Simulation summary

methylated a-SiO2 (SiOCH model) with 2.8 Si-CH3 and 1.4 OH per nm², reaction O-H* + Hf(MeCp)2Me2 → O-Hf(MeCp)2Me* + CH4 (Hf(MeCp)2Me2 = dimethylbis(methylcyclopentadienyl)hafnium), surface cell area 1.45 nm² by r²SCAN+rVV10 (remark: one patch of a glass that a learned potential made; the slab may have a lower form) => dTS(H–C) of the bond formed in the reaction 1.51 angstrom, dTS(Hf–O) of the bond formed in the reaction 2.54 angstrom, dTS(O–H) of the bond cleaved in the reaction 1.11 angstrom, dTS(Hf–C) of the bond cleaved in the reaction 2.43 angstrom, lower limit on the imaginary-mode wavenumber at the TS 399 cm⁻¹, ΔZPE‡ relative to the separated reactants -0.01 eV
a-Si3N4 surface bearing 4.3 NH2 groups and 4.3 NH groups per nm², reaction N-H* + HfCpCl3 → N-HfCl3* + CpH (HfCpCl3 = trichloro(cyclopentadienyl)hafnium), surface cell area 1.16 nm² by r²SCAN+rVV10 (remark: one patch of a glass that a learned potential made; the slab has a lower form) => dTS(H–C) of the bond formed in the reaction 1.39 angstrom, dTS(Hf–N) of the bond formed in the reaction 2.19 angstrom, dTS(N–H) of the bond cleaved in the reaction 1.40 angstrom, lower limit on the imaginary-mode wavenumber at the TS 1228 cm⁻¹
hydroxylated m-HfO2(-111) (2.3 terminal OH nm⁻², 2.3 bridging OH nm⁻²), reaction O-H* + RuCp2 → O-Ru(C5H5)* + CpH (first ligand exchange), 1.31 nm² supercell by r²SCAN+rVV10 (remark: the reference surface relaxed to a lower form) => d(H–C) at the TS (bond formed) 1.13 angstrom, d(Ru–O) at the TS (bond formed) 2.94 angstrom, d(O–H) at the TS (bond cleaved) 1.84 angstrom, TS bond length r(Ru–C), shortest of 5 bonds broken in the reaction 2.19 angstrom, length of the longest of 5 scissile Ru–C bonds in the TS geometry 2.41 angstrom, lower bound on ν‡ (imaginary mode, absolute value) 138 cm⁻¹
amorphous Al2O3 film surface with an areal OH density of 7.2/nm², reaction O-H* + Ru(EtCp)(NC4H4) → O-Ru(NC4H4)* + EtCpH (Ru(EtCp)(NC4H4) = (ethylcyclopentadienyl)(pyrrolyl)ruthenium), surface cell area 1.11 nm² by r²SCAN+rVV10 (remark: one patch of a glass that a learned potential made; the slab has a lower form) => dTS(H–C) of the bond formed in the reaction 1.10 angstrom, dTS(Ru–O) of the bond formed in the reaction 3.13 angstrom, dTS(O–H) of the bond cleaved in the reaction 2.01 angstrom, lower limit on the imaginary-mode wavenumber at the TS 78 cm⁻¹
Si(100)-(2×1), with one H on each dimer atom, reaction Si-H* + AlMe2Cl → Si-AlMeCl* + CH4 (ligand exchange on a hydrogen-ended surface), 1.18 nm² cell by r²SCAN+rVV10 => TS bond length of the new H-C bond 1.54 angstrom, TS bond length of the new Al-Si bond 2.62 angstrom, TS bond length of the scissile Si-H bond 1.88 angstrom, TS bond length of the scissile Al-C bond 2.09 angstrom, imaginary wavenumber of the transition state (lower limit) 1149 cm⁻¹
AlN(0001), with NH2 on three in four of the top Al atoms and NH3 on the rest, reaction N-H* + Mo(MeCp)(CO)2(NO) → N-Mo(CO)2(NO)* + MeCpH (Mo(MeCp)(CO)2(NO) = dicarbonyl(methylcyclopentadienyl)(nitrosyl)molybdenum), 1.00 nm² cell by r²SCAN+rVV10 (remark: the polar slab has an unscreened field) => dTS(H–C) of the bond formed in the reaction 1.26 angstrom, dTS(Mo–N) of the bond formed in the reaction 2.39 angstrom, dTS(N–H) of the bond cleaved in the reaction 1.51 angstrom, lower limit on the imaginary-mode wavenumber at the TS 528 cm⁻¹